Calculated properties

formula	space group	case	theory	remark	result
(010) YMoN3 surface	Ama2	14.4 Å thick film	PBEsol	-	surface energy 0.98 J m⁻²
MnAl2	Cmcm	-	r2SCAN	not the ground state	a-axis length 3.714 angstrom; b lattice parameter 12.05 angstrom; c-axis length 3.736 angstrom
K2N2O5	P1	-	HSE06	doubtful: two programs disagree under PBEsol	c-axis length 7.088 angstrom
TiSi3C4	P3m1	Ta substituting for Ti (site 2 of 2), 25% Ta	PBEsol	-	calculated gap between the highest occupied and lowest unoccupied levels 0.000 eV
LiUFe4P4	Cmmm	-	r2SCAN	doubtful: the cells may be in different spin or electronic states, so their differences needn't come from the stated change	density of states N(E) averaged over approximately E_F ± 0.4 eV 0.670 states/eV per atom; ΔE_mix vs. I4/mmm UFe2P2 and I4/mmm LiFe2P2 35.01 meV atom⁻¹
Al2B4As3PSb2	Cm	-	PBEsol	-	H_V (empirical estimate) 10.46 GPa; aggregate compressional wave velocity V_P 6.394 km/s; transverse sound velocity v_t of the polycrystalline aggregate 3.852 km/s; Debye temperature from elastic wave velocities 486.8 K
NbVO4	Pmc2_1	-	PBEsol	-	density of states N(E) averaged over approximately E_F ± 0.4 eV 0.552 states/eV per atom; degree of spin polarisation around E_F 77.92 %; maximum local spin moment 1.359 μB
MgBeZn2Te4	P3m1	neutral Be-on-Zn antisite (site 1 of 2), 32-atom cell	HSE06	-	calculated max. energy gap near E_F 2.655 eV; calculated gap between the highest occupied and lowest unoccupied levels 2.655 eV
Ta4Se3S5	Cm	-	LDA	doubtful: it includes the strain energy of another functional's geometry	ΔE_mix vs. R-3m TaSe2 and R-3m TaS2 -0.760 meV atom⁻¹
4Hc-tantalum(IV) selenide	-	Te_{Se} defect (site 2 of 4), substituted fraction x = 1/24	r2SCAN+D3(BJ)	-	a-axis length 3.456 angstrom; c-axis length 25.78 angstrom; average nearest-neighbor distance at the 3-coordinate dopant site 2.786 angstrom; volumetric strain based on volume per atom 1.018 %
(11-20) Ta3NbC2N2 surface	P-6m2	4.5 Å thick film	HSE06	doubtful: it includes the strain energy of another functional's geometry	surface energy 3.10 J m⁻²
(010) AgIn2SbTe2 surface	Cmc2_1	11.8 Å thick film	PBEsol	-	calculated minimum vertical band gap 0.724 eV